amorphous InGaZnO4 of low density (5.53 g/cm³), hydroxyl's H at interstitial H (charge +1)
functional: HSE06 on r2SCAN geometries
remark: such values missed their lab check, which had only other elements; a learned potential made the glass; some sites aren't minima in HSE06; some sites include a lasting rearrangement of the glass
size of the quadrupole coupling C_Q of ²H (mean over 32 sites): 0.254 MHz
size of the quadrupole coupling C_Q of ²H (lowest of 32 sites): 0.125 MHz
size of the quadrupole coupling C_Q of ²H (highest of 32 sites): 0.310 MHz
scatter (1σ) of the size of the quadrupole coupling C_Q of ²H (over 32 sites): 0.047 MHz
size of the quadrupole coupling C_Q of ²H (mean over the 5 sites where its O is bonded to 1 Ga and 2 Zn): 0.266 MHz
size of the quadrupole coupling C_Q of ²H (mean over the 4 sites where its O is bonded to 2 In): 0.257 MHz

amorphous oxide with a metal composition of In:Ga:Zn = 2:1:2, H on metal at an O vacancy holding two H (charge +2)
functional: HSE06 on r2SCAN geometries
remark: such values missed their lab check, which had only other elements; a learned potential made the glass; some sites aren't minima in HSE06
size of the quadrupole coupling C_Q of ²H (mean over 4 sites): 0.052 MHz
size of the quadrupole coupling C_Q of ²H (lowest of 4 sites): 0.031 MHz
size of the quadrupole coupling C_Q of ²H (highest of 4 sites): 0.073 MHz
scatter (1σ) of the size of the quadrupole coupling C_Q of ²H (over 4 sites): 0.020 MHz